Simulation summary

binary-encounter-Bethe (BEB) theory on Hartree-Fock orbitals with an ωB97M-V threshold predicts that gaseous Mo(CO)5(thf) (name: pentacarbonyl(tetrahydrofuran)molybdenum) (remark: not checked against measurements) has a Maxwellian electron-impact ionization rate coefficient at Te = 2 eV of 1.3e-15 m³/s, a Maxwellian electron-impact ionization rate coefficient at Te = 3 eV of 7e-15 m³/s, a Maxwellian electron-impact ionization rate coefficient at Te = 5 eV of 3.6e-14 m³/s and a Maxwellian electron-impact ionization rate coefficient at Te = 10 eV of 1.8e-13 m³/s.
DFT-r2SCAN gives the recoil ejection of F from the surface of (100)-oriented Si0.5Ge0.5 (2×1 reconstruction, starting termination of one H per dimer atom, subsequent HF uptake of 2.4 nm⁻²) (outermost F coordinated to 1 Si of the surface, kicked straight out along the normal, lateral cell area 1.22 nm², 0 K) (remark: Bader's method divides the host's own bonds unreliably) an average net atomic charge (Bader) per Si atom bonded to it before the recoil is applied of 2.46 e.
r²SCAN + Landauer transport gives Zn at the Σ19 (116)[1-10] symmetric tilt grain boundary in bcc Mo (substituting for Mo, 3.27 solute atoms per nm²) (remark: this method missed its lab check on pure metals' clean boundaries; the solute changed the boundary's structure; may not be converged; the boundary changed form in its last relaxation) a ΔRA relative to the clean boundary of -0.065 fΩ m², a resistance–area product (RA) of 0.786 fΩ m², an electron reflection coefficient R (mean) of 49.3 % and a Landauer G/A of 0.6277 ×10¹⁵ S/m².
binary-encounter-Bethe (BEB) theory on G0W0 levels//ωB97X-D3(BJ) gives gaseous RuCpCl(CO) (name: carbonylchloro(cyclopentadienyl)ruthenium) (remark: not checked against measurements) a total electron ionization cross section at 70 eV of 24.4 Å², a total electron ionization cross section at 100 eV of 23.8 Å², a total electron ionization cross section at 200 eV of 19.1 Å², a total electron ionization cross section at 500 eV of 11.3 Å² and a total electron ionization cross section at 1000 eV of 6.86 Å².